| Crystal | Symmetry | Case | Method | Remark | Result |
|---|---|---|---|---|---|
| BaAg₂SnSe₂S₂ | C2 | hole-type charge carriers | r²SCAN with spin–orbit coupling | The undoped crystal's own electrons and holes change the coefficient by 10 μV/K or more up to 10¹⁸ per cm³ at 900 K, and the second set's often at heavier doping and lower temperature too. Those values hang on the gap, and on giving electrons and holes the same relaxation time. r2SCAN usually makes a gap too narrow. HSE06 gives these bands a gap of 1.14 eV | Seebeck coefficient (1e+18 cm⁻³ doping, 900 K) 256 μV K⁻¹; Seebeck coefficient (1e+19 cm⁻³ doping, 900 K) 338 μV K⁻¹; Seebeck coefficient (1e+20 cm⁻³ doping, 900 K) 162 μV K⁻¹ |
| LiTaO₃ (lithium tantalate) | Pnma | hole-type charge carriers | r²SCAN with spin–orbit coupling | - | Seebeck coefficient (1e+18 cm⁻³ doping, 900 K) 835 μV K⁻¹; Seebeck coefficient (1e+19 cm⁻³ doping, 900 K) 637 μV K⁻¹; Seebeck coefficient (1e+20 cm⁻³ doping, 900 K) 439 μV K⁻¹; Seebeck coefficient (1e+21 cm⁻³ doping, 900 K) 243 μV K⁻¹ |